Simulation summary

We ran DFT-r2SCAN on B2CCo2Pr in I4/mmm, No. 139 and found that its interband ε2 (0.5 eV) is 18, its interband ε2 (0.75 eV) is 33, its interband ε2 (1 eV) is 30, its interband ε2 (1.25 eV) is 31, its interband ε2 (1.5 eV) is 29 and its interband ε2 (2 eV) is 23. When CdVO3F in P21/m is calculated with DFT-r2SCAN, the mean Bader basin volume (Cd) is 14.2 Å³, the mean Bader basin volume (V) is 6.5 Å³, the mean Bader basin volume (O) is 13.4 Å³ and the mean Bader basin volume (F) is 13.3 Å³. We ran DFT-r2SCAN on nitinol in P31m, No. 157 and found that its electrons per atom (filled shells, Ti 3d) is 3.0, its band centre from the Fermi level (filled shells, Ti 3d) is -2.09 eV, its electrons per atom (filled shells, Ni 3d) is 8.8 and its band centre from the Fermi level (filled shells, Ni 3d) is -2.46 eV. We ran r2SCAN+U on CoO6PbPu in P-31c, No. 163 and found that its sizes of spin moments (with spin-orbit coupling, Pu) is 1.19 μB.